First-principles data

compound, symmetry, system, method, remark, net magnetic moment μ [μ_B/atom], measured
Co4CuAgAl4, Pm, -, MS-B86bl, -, 0.4, -
corundum vanadium sesquioxide, R-3c, (11-20) in-plane biaxial strain of -2%, mBEEF, -, 0.8, -
BaMn2P2O, P4/mmm, -, LDA, -, 0.0, -
Ba2ZrMnO6, Fm-3m, -, MN15-L, not the ground state, 0.3, -
CoPtAl2, Pmc21, keeping the CoCuAl2 lattice, r2SCAN, -, 0.3, -
MnGa2Se4, I-4, -1.2% biaxial strain in the (001) plane, B3LYP, -, 0.7, -
GdCuOSe, P4/nmm, +1.5% uniaxial strain along [100], HSE06, -, 1.8, -
Heusler MnCo2Si, Fm-3m, "(110) plane strained biaxially by +4.5%, remaining dimensions unchanged", PBEsol, -, 1.3, "unstrained MnCo2Si (L2_1 Heusler, Fm-3m): saturation moment per atom = 1.25 μB"
Co3CuAl2, P4mm, (001) in-plane biaxial strain of -1.5%, HSE06, -, 0.9, -
MnFeInGa, Pmmm, -, LDA, -, 1.1, -
VAu5, P2/m, -, PBEsol+SOC, -, 0.0, -
L12 MnPt3, -, (111) in-plane biaxial strain of +2%, SCAN, -, 1.2, "unstrained MnPt3 (Cu3Au type, Pm-3m): saturation moment per atom = 1.03 μB (77 K)"
MgMnNi4Au2N2, I4/mmm, (100) in-plane biaxial strain of -2%, r2SCAN, not the ground state, 0.4, -
BaMn2Bi2O, P4/mmm, -, PBEsol, -, 0.0, -
TiRuAl2, Fm-3m, keeping the TiAgAl2 lattice, WC, -, 0.1, -
CoPdNi4, P3m1, [11-20] axis strained uniaxially by -1.2%, HISS, doubtful: the cell isn't fully relaxed, 1.0, -
NiAgGaAl, F-43m, keeping the NiCuGaAl lattice, r2SCAN, -, 0.0, -
CaCrBr5Cl, P1, -, r2SCAN+rVV10, -, 0.2, -
MnAlF5, Immm, (100) in-plane biaxial strain of +0.8%, PBEsol, -, 0.7, -
Fe2Mn3Ni, C2/m, keeping the Fe2Pd3Ni lattice, rVV10, -, 2.0, -
MnPtO3, R-3, -, RS-DDH, -, 0.0, -
AlNiF6, R-3, keeping the CrNiF6 lattice, HSE06, -, 0.4, -
Mo3PdSe8, R-3, -, v2-sregTM, -, 0.3, -
ordered MnHgSe0.5Te1.5, P3m1, -, PBEsol, not the ground state, 1.2, -
Pb2Fe2OS2F2, I4/mmm, at 4 GPa, r2SCAN, doubtful: two programs disagree under PBEsol, 0.9, -
Gd3As2Bi, P-3m1, -, PBEsol, -, 3.5, -
TiFeNiAl, F-43m, -, r2SCAN, -, 0.2, -
LuCoF6, R-3, -, PBEsol, -, 0.5, -
Ti3Co2PtGe3, R32, -, HSEsol, -, 0.3, -
MoAu5, Cmmm, -, HSE06, not the ground state, 0.6, -
MnRhTe, F-43m, -, optB88-vdW, -, 1.3, -
FeCu4S4, I-42m, [001] axis strained uniaxially by +3%, PBEsol+SOC, -, 0.4, -